* CrLa₂O₄ (space group No. 139): DFT (PBE) formation energy -2.79 eV/atom